Computed values

HfTiZr2O8 in I-42m, No. 121, -0.75% (110) biaxial strain by GGA-PBE → lowest ω_opt(Γ) (< 0 if imaginary) 89.34 cm⁻¹, mean electronic dielectric constant ε_∞ 5.602, orientationally averaged refractive index in the long-wavelength limit 2.367
HfGeSi4N8 in F-43m by GFN1-xTB (tight binding) → lowest ω_opt(Γ) (< 0 if imaginary) 133.9 cm⁻¹